{"formula": "La2TeO5", "sg": "P21/c", "xc": "DFT (r2SCAN)", "electron density of states mass [m_e]": 2.9, "effective density of conduction states at 300 K [per cm³]": 1.3e+20, "distance to the next conduction band [eV]": 0.00, "hole mass [m_e]": 2.5, "hole density of states mass [m_e]": 5.5, "effective density of valence states at 300 K [per cm³]": 3.3e+20}
{"formula": "rhombohedral CaMgTi2O6", "sg": "R3, #146", "xc": "DFT (r2SCAN)", "electron density of states mass [m_e]": 16, "effective density of conduction states at 300 K [per cm³]": 1.6e+21, "distance to the next conduction band [eV]": 0.15, "hole mass [m_e]": 3.0, "hole density of states mass [m_e]": 14, "effective density of valence states at 300 K [per cm³]": 1.3e+21}
{"formula": "La2CdCoO6", "sg": "R-3", "xc": "r2SCAN+U", "electron density of states mass [m_e]": 4.4, "effective density of conduction states at 300 K [per cm³]": 2.3e+20, "distance to the next conduction band of its spin [eV]": 0.14, "hole mass [m_e]": 3.5, "hole density of states mass [m_e]": 11, "effective density of valence states at 300 K [per cm³]": 9.4e+20}
{"formula": "monoclinic Mg2FeI6", "sg": "C2/m, #12", "xc": "r2SCAN+U+rVV10", "electron density of states mass [m_e]": 14, "effective density of conduction states at 300 K [per cm³]": 1.3e+21, "distance to the next conduction band of its spin [eV]": 0.25, "hole mass [m_e]": 2.2, "hole mass within layers [m_e]": 2.0, "hole density of states mass [m_e]": 4.2}
{"formula": "triclinic Ca2MoN3", "sg": "P-1, #2", "xc": "DFT (r2SCAN)", "electron density of states mass [m_e]": 1.6, "effective density of conduction states at 300 K [per cm³]": 5.1e+19, "distance to the next conduction band [eV]": 0.57, "hole mass [m_e]": 2.0, "hole density of states mass [m_e]": 3.1, "effective density of valence states at 300 K [per cm³]": 1.4e+20}
{"formula": "NASICON-type Na4Zr2Si3O12", "xc": "DFT (r2SCAN)", "electron density of states mass [m_e]": 0.56, "effective density of conduction states at 300 K [per cm³]": 1.1e+19, "distance to the next conduction band [eV]": 0.07, "hole mass [m_e]": 2.2, "hole density of states mass [m_e]": 2.5, "effective density of valence states at 300 K [per cm³]": 9.9e+19}
{"formula": "rhombohedral Ba2Be2PuO6", "sg": "R-3m, #166", "xc": "DFT (r2SCAN)", "electron density of states mass [m_e]": 4.0, "effective density of conduction states at 300 K [per cm³]": 2e+20, "distance to the next conduction band of its spin [eV]": 0.64, "distance to the conduction bottom of the other spin [eV]": 1.07, "hole mass [m_e]": 7.7, "hole density of states mass [m_e]": 13}
{"formula": "monoclinic KSbS3", "sg": "P21, #4", "xc": "r2SCAN+rVV10", "electron density of states mass [m_e]": 1.3, "effective density of conduction states at 300 K [per cm³]": 3.8e+19, "distance to the next conduction band [eV]": 0.14, "hole mass [m_e]": 1.0, "hole density of states mass [m_e]": 1.3, "effective density of valence states at 300 K [per cm³]": 3.9e+19}
{"formula": "monoclinic C3H12Ag2Br2N6S3", "sg": "P2/c, #13", "xc": "r2SCAN+rVV10", "electron density of states mass [m_e]": 0.80, "effective density of conduction states at 300 K [per cm³]": 1.8e+19, "distance to the next conduction band [eV]": 0.12, "hole mass [m_e]": 1.9, "hole density of states mass [m_e]": 2.9, "effective density of valence states at 300 K [per cm³]": 1.2e+20}
{"formula": "tetragonal Sr2YCoO6", "sg": "I4/mmm, #139", "xc": "r2SCAN+U", "electron density of states mass [m_e]": 29, "effective density of conduction states at 300 K [per cm³]": 4e+21, "distance to the next conduction band of its spin [eV]": 0.00, "hole mass [m_e]": 1.7, "hole density of states mass [m_e]": 2.7, "effective density of valence states at 300 K [per cm³]": 1.1e+20}
{"formula": "orthorhombic CsGd2CuTeS3", "sg": "Cmcm, #63", "xc": "r2SCAN+rVV10", "electron density of states mass [m_e]": 0.72, "effective density of conduction states at 300 K [per cm³]": 1.5e+19, "distance to the next conduction band of its spin [eV]": 0.03, "hole mass [m_e]": 2.4, "hole density of states mass [m_e]": 4.7, "effective density of valence states at 300 K [per cm³]": 2.6e+20}
{"formula": "orthorhombic Cu2SiSe2S", "sg": "Cmc21, #36", "xc": "DFT (r2SCAN)", "electron density of states mass [m_e]": 0.35, "effective density of conduction states at 300 K [per cm³]": 5.3e+18, "distance to the next conduction band [eV]": 0.49, "hole mass [m_e]": 0.78, "hole density of states mass [m_e]": 1.2, "effective density of valence states at 300 K [per cm³]": 3.5e+19}